Computed values

| crystal | case | method | remark | result |
|---|---|---|---|---|
| bare non-crystalline HfO2 | Cl atom (in Cl3Hf; bonded to Hf; Cl-Hf 2.34 Å) of reacted HfCl4 (split into Cl3Hf (on Hf and O) and Cl (on Hf)), θ = 0.84 nm⁻² | PBEsol ΔSCF on r2SCAN+rVV10 geometries | not checked against measurements; one small patch, and a learned potential made the glass; other products may be lower | Cl 2p3/2 BE shift (reference: Cl attached to Hf in HfCl4 vapor) -2.09 eV |
| clean GaN(10-10) | Cl atom (in Cl4Si2; bonded to Si; one of 2 alike) of reacted Si2Cl6 (split into Cl4Si2 (on Ga and N) and 2 × Cl (on Ga)), θ = 1.01 nm⁻² | HSE06 ΔSCF on r2SCAN+rVV10 geometries | not checked against measurements; other products may be lower | Cl 2p3/2 BE shift (reference: Cl attached to Si in Si2Cl6 vapor) -1.51 eV |
| adsorbate-free β-Ga2O3(010) | Cl atom (bonded to 2 Ga of the surface) of reacted ZrCl4 (split into Cl3Zr (on Ga and O) and Cl (on Ga)), θ = 0.73 nm⁻² | r2SCAN ΔSCF on r2SCAN+rVV10 geometries | not checked against measurements; the surface is metastable, as it has a lower form; other products may be lower | Cl 2p3/2 BE shift (reference: Cl attached to Zr in ZrCl4 vapor) -0.35 eV; initial-state contribution to the Cl 2p3/2 core-level shift relative to Cl bonded to Zr in gas-phase ZrCl4 0.89 eV; screening contribution to the Cl 2p3/2 binding energy shift with respect to Cl bound to Zr in gaseous ZrCl4 -1.24 eV |
| clean TiN(100) | Cl atom (in CH3Cl2Si; bonded to Si, and to Ti of the surface; one of 2 alike) of reacted SiMeCl3 (split into CH3Cl2Si (on Ti) and Cl (on Ti)), θ = 0.86 nm⁻² | RPBE ΔSCF on r2SCAN+rVV10 geometries | not checked against measurements; other products may be lower | core-level Cl 2p3/2 binding-energy shift (relative to Cl bonded to Si in gaseous SiMeCl3, after adding the adsorbate-free surface's work function) -3.82 eV |
| bare (0001)-oriented slab of hexagonal La2O3 | Cl atom (in ClF; bonded to F, and to La of the surface) of reacted ClF3 (split into ClF (on La) and 2 × F (on La)), θ = 0.83 nm⁻² | r2SCAN ΔSCF on r2SCAN+rVV10 geometries | not checked against measurements; other products may be lower; a little less sure, as it converged slowly | Cl 2p3/2 core-level shift with respect to Cl bound to 3 F atoms in gaseous ClF3 -7.53 eV; Cl 2p3/2 final-state shift (screening part only) vs. Cl bonded to 3 F in ClF3(g) -3.10 eV |
| Al2O3 (amorphous, 7.2 surface F per nm²) | Cl atom (bonded to Ta, and to Al of the surface; Cl-Ta 2.72 Å, Cl-surface Al 2.31 Å) of intact adsorbed TaCl5, θ = 0.90 nm⁻² | PBEsol ΔSCF on r2SCAN+rVV10 geometries | not checked against measurements; one small patch, and a learned potential made the glass; the surface is metastable, as it has a lower form; a bond of the surface opens | Cl 2p3/2 CLS relative to gas-phase TaCl5 (Cl bonded to Ta, averaged over 5 atoms) -0.69 eV |
| W(110)-(2×1)-O (θ = 1/2, 3-fold hollow sites) | Cl atom (in Cl3Hf; bonded to Hf; one of 2 alike) of reacted HfCl4 (split into Cl3Hf (on O and W) and Cl (on W)), θ = 0.88 nm⁻² | r2SCAN ΔSCF on r2SCAN+rVV10 geometries | not checked against measurements; other products may be lower | Cl 2p3/2 binding energy shift relative to Cl bonded to Hf in gas-phase HfCl4 (work function of the adsorbate-free surface added) -2.39 eV; Cl 2p3/2 BE shift, initial-state part (adsorbate-free surface WF added, reference: Cl bonded to Hf in gas-phase HfCl4) -0.39 eV; electronic relaxation part of the work-function-corrected chlorine 2p3/2 XPS shift vs. Cl attached to Hf in HfCl4 vapour (Φ of the adsorbate-free surface added) -2.00 eV |
| AlN(0001) with 0.75 F per top-layer Al atom | Cl atom (bonded to Si) of intact adsorbed SiCl4, θ = 1.00 nm⁻² | HSE06 ΔSCF on r2SCAN+rVV10 geometries | not checked against measurements; the slab has an unscreened polarization field; at best metastable, as a reacted form is lower; a bond of the surface opens | Cl 2p3/2 BE shift (reference: Cl attached to Si in SiCl4 vapor) 0.28 eV |